[rev-vdW-DF2//r2SCAN+rVV10] clean molybdenum (110) surface, reaction MoCl5 → MoCl4* + Cl* at a full inhibitor layer of benzenethiol (bound by PhSH → C6H5* + S* + ½ H2; 2.0 per nm²), less one molecule per cell,, 1.54 nm² cell (remark: not checked against measurements; from a constrained structure, not a true saddle): TS energy relative to separated reactants = -6.28 eV
[scalar-relativistic PBE0] isolated neutral Si–Ge atom pair, lowest electronic state found, relative to the separate atoms (remark: not checked against measurements): interaction energy ΔE_int at 1.8 Å = -0.786 eV, interaction energy ΔE_int at 2 Å = -2.530 eV
[PBE0-D3(BJ)//ωB97X-D3(BJ)] gas-phase dissociation SiF2(NHtBu) → SiF(NHtBu) + F (remark: not checked against measurements): bond dissociation energy (BDE) at 0 K = 4.54 eV
[RPBE//rev-vdW-DF2] reaction Rh(hfac)* + O* → Rh(CF3C(O)CC(CF3)O)* + OH* on Rh(211), hfac: hexafluoroacetylacetonate (remark: this method puts whole depositions too far uphill): reaction energy E_rxn, non-interacting separate adsorbates = -0.15 eV
[r2SCAN+rVV10] hydrogenated amorphous silicon carbonitride (SiCN:H) with 39% H (modelled as Si36N22C28H54), reaction Si-C + H2S → Si-SH + H-C of one molecule with one Si-C bond, at one 1.84 Å bond picked as typical, with the attacked Si bonded to 2 N and 2 C, and the leaving C to 2 H and 2 Si at angles of 106°, 113° and 114° to the bond, with the molecule beside it, before it reacts (remark: the glass is a bond-switching model): net Bader charge of the silicon atom under attack = 2.88 e, partial charge (Bader) on the leaving C = -1.46 e, atoms-in-molecules (AIM) net charge of the molecule's sulfur = -0.02 e, Bader charge of the transferred hydrogen = 0.02 e
[B3LYP-D4/C-PCM with no outer waters] [MoF₅(OH)]- in aqueous media, octahedral, doublet: O–H bond length for the most positively charged H = 0.972 Å, zero point energy E_ZP = 57.9 kJ/mol, Mo coordination number = 6
[PBE0-D3(BJ)/SMD//B3LYP-D4] formation of SiF(OH)(CH₃)(SiH₃) and H₂ from SiH(OH)(CH₃)(SiH₃) and HF in aqueous solution, undissociated molecules at 1 mol/L in pure water, no explicit solvent (remark: checked against only a few measurements; the continuum hydrates HF too weakly): ΔG at 25 °C = -111.9 kJ/mol
[HSE06 hybrid DFT] β-Si3N4 in P63/m, C on N's site next to Ge on Si's site, charge 0, spin 1/2, on the N site with 3 Si at a mean 1.73 Å, about Cs symmetry, nucleus: N with 2 Si at 1.72 Å and 1 Ge at 1.82 Å, 3.02 Å from the atom with the most spin, mean of 2 alike: isotropic hyperfine parameter A_iso of ¹⁴N = 1.45 MHz, axial part b of the ¹⁴N hyperfine interaction (A∥ = a_iso + 2b) = 0.69 MHz, quadrupolar coupling constant C_Q for nitrogen-14 = -2.73 MHz, asymmetry parameter of the electric-field-gradient (EFG) tensor = 0.47, spin density integrated over the atom's Voronoi cell = 0.010 electrons, local s-channel spin population (PAW-sphere projection) = 0.001 electrons